Computed values

Formula & System & Theory & Result \\
\hline
SnHCl3 + H2 → SnH2Cl2 + HCl protolysis transition state in the gas phase & on the singlet potential energy surface & ωB97X-D3(BJ) & length of the Sn-Cl bond being cleaved 2.66 Å; Sn-Cl Mayer bond order (breaking bond) 0.54; breaking-bond distance r(H–H) 0.97 Å; Mayer bond order for the hydrogen–hydrogen bond being cleaved 0.42; interatomic distance R(Sn-H) of the incipient bond 1.92 Å; Mayer bond order between the bond-forming Sn and H atoms 0.45 \\
SnH2Cl2 + H2 → SnH3Cl + HCl protolysis transition state in the gas phase & on the singlet potential energy surface & ωB97X-D3(BJ) & length of the Sn-Cl bond being cleaved 2.71 Å; Sn-Cl Mayer bond order (breaking bond) 0.49; breaking-bond distance r(H–H) 0.95 Å; Mayer bond order for the hydrogen–hydrogen bond being cleaved 0.45; interatomic distance R(Sn-H) of the incipient bond 1.92 Å; Mayer bond order between the bond-forming Sn and H atoms 0.44 \\
the transition state of the gas-phase protolysis Sn(OH)2Cl2 + H2O → Sn(OH)3Cl + HCl & singlet path & ωB97X-D3(BJ) & length of the Sn-Cl bond being cleaved 3.04 Å; Sn-Cl Mayer bond order (breaking bond) 0.28; length of the H-O bond being cleaved 1.30 Å; H-O Mayer bond order (breaking bond) 0.33; interatomic distance R(Sn-O) of the incipient bond 2.03 Å; Mayer bond order between the bond-forming Sn and O atoms 0.70 \\